{"formula": "β-RuP₄(010) slab", "sg": "P-1, triclinic", "case": "film thickness 13.2 Å", "xc": "PBE0@PBE", "calculated VBM–CBM gap [eV]": 1.42, "experiment": "bulk RuP4 (h, triclinic, P-1): band gap 0.64 eV (powder, 400 to 550 K, thermal gap, twice the resistivity activation energy, resistivity vs temperature)"}
{"formula": "MoSeTe", "sg": "P-3m1, trigonal", "case": "antimony at the selenium position (Sb_{Se}), 1/8 substitution", "xc": "rev-vdW-DF2", "calculated electronic gap between occupied and empty levels [eV]": 0.000}
{"formula": "WN", "sg": "P3m1, trigonal", "case": "neutral interstitial boron atom (Bᵢ), in-plane strain: +1% biaxial, plane: (0001), cell size: 36 atoms, μ_W at the W-rich limit", "xc": "SCAN", "remark": "doubtful: it includes the strain energy of another functional's geometry", "energy of formation [eV]": 2.82}
{"formula": "Mo₂AsP(010) slab", "sg": "Pmc2₁, orthorhombic", "case": "film thickness 6.4 Å", "xc": "DFT-LDA", "N(E) within ~0.2 eV of EF [states/eV per atom]": 0.694}
{"formula": "Ga₃PAsSb(11-20) slab", "sg": "P3m1, trigonal", "case": "film thickness 8.1 Å", "xc": "DFT-LDA", "EA [eV]": 4.27}
{"formula": "Ge5HfN8", "sg": "I-4", "xc": "DFT (PBE)", "calculated widest band gap in the vicinity of the Fermi level [eV]": 1.513, "calculated electronic gap between occupied and empty levels [eV]": 1.513}
{"formula": "Ni₂GeSi(010) slab", "sg": "Pmc2₁, orthorhombic", "case": "film thickness 11.5 Å", "xc": "DFT (PBE)", "surface energy σ [J m⁻²]": 1.88}
{"formula": "Ge₉Si", "sg": "I-4m2, tetragonal", "xc": "DFT (r2SCAN)", "unit cell dimension a [angstrom]": 3.992, "cell length c [angstrom]": 28.23}
{"formula": "GeBiSbTe₄", "sg": "R3m, rhombohedral", "xc": "rVV10", "remark": "without LO-TO splitting", "ω_max(Γ) [1/cm]": 162}
{"formula": "Ti₂MoSi₆(001) slab", "sg": "C222, orthorhombic", "case": "film thickness 6.5 Å", "xc": "DFT (r2SCAN)", "mean NN distance [angstrom]": 2.554, "slab thickness between the outermost nuclei [angstrom]": 4.396, "shortest interatomic contact [angstrom]": 2.539}
{"formula": "Si₆Ge₅Sn", "sg": "P3m1, trigonal", "case": "aluminum at the silicon position (Al_{Si}) (site 3 of 6), Al doping level: 16.7%", "xc": "DFT (r2SCAN)", "N(E) within ~0.4 eV of EF [states/eV per atom]": 0.139}
{"formula": "TaMoN₂", "sg": "P-3m1, trigonal", "case": "vanadium at the molybdenum position (site 1 of 2), 1/8 substitution", "xc": "DFT (r2SCAN)", "energy of substitution [eV]": -1.24}
{"formula": "GaAl₂As₂Sb", "sg": "P3m1, trigonal", "xc": "PET-OMat-S+D3(BJ) (machine-learned potential)", "K0 [GPa]": 62}
{"formula": "Li₂ZnSi₂O₆", "sg": "P2, monoclinic", "xc": "RPBE", "remark": "doubtful", "formation energy from the elements [eV per atom]": -2.28}
{"formula": "CoPt3Ni2", "sg": "P4/mmm", "xc": "DFT (PBEsol)", "K0 [GPa]": 252}
{"formula": "CdZn₃O₄", "sg": "P3m1, trigonal", "case": "neutral cadmium vacancy (V_{Cd}), 32-atom supercell", "xc": "DFT (PBEsol)", "remark": "doubtful: the moment doesn't fit the electron count, so bands are partly filled on this k-mesh", "total magnetization of the cell [Bohr magnetons]": 1.034, "maximum site-projected spin moment [Bohr magnetons]": 0.273}
{"formula": "IrCoNi₂Si₄", "sg": "Pm, monoclinic", "xc": "DFT (PBEsol)", "N(E) within ~0.4 eV of EF [states/eV per atom]": 0.346}
{"formula": "ZnAl6SnN8", "sg": "Pm", "case": "neutral N vacancy (site 4 of 6), 32-atom cell", "xc": "DFT-LDA", "total magnetization of the cell [Bohr magnetons]": 1, "maximum site-projected spin moment [Bohr magnetons]": 0.428}
{"formula": "CsRbPtI₆", "sg": "F-43m, cubic", "xc": "BLYP", "formation energy from the elements [eV per atom]": -1.14}
{"formula": "Ga₄AlAs₅(100) slab", "sg": "Imm2, orthorhombic", "case": "film thickness 8.1 Å", "xc": "DFT (r2SCAN)", "surface energy σ [J m⁻²]": 0.75}
{"formula": "WRu₃O₈", "sg": "Pmmm, orthorhombic", "case": "neutral oxygen vacancy (V_{O}) (site 2 of 4), pure-element reservoirs, 24-atom supercell", "xc": "DFT (PBEsol)", "remark": "doubtful: the cells may differ in a second way, such as a distortion that only some of them made, so their differences needn't come from the stated change", "energy of formation [eV]": 3.70}
{"formula": "GeSn₂N₄(010) slab", "sg": "P2₁/m, monoclinic", "case": "film thickness 5.0 Å", "xc": "DFT (r2SCAN)", "mean NN distance [angstrom]": 1.895, "slab thickness between the outermost nuclei [angstrom]": 4.196, "shortest interatomic contact [angstrom]": 1.723}
{"formula": "Zn₃SSe₂(11-20) slab", "sg": "P3m1, trigonal", "case": "film thickness 8.0 Å", "xc": "DFT (PBE)", "mean NN distance [angstrom]": 2.368, "slab thickness between the outermost nuclei [angstrom]": 6.500, "shortest interatomic contact [angstrom]": 2.284}
{"formula": "TiSiO₄", "sg": "Cmmm, orthorhombic", "xc": "DFT-LDA", "remark": "doubtful", "lowest zone-centre optic mode frequency (negative when imaginary) [1/cm]": 115.1, "mean high-frequency relative permittivity": 5.728}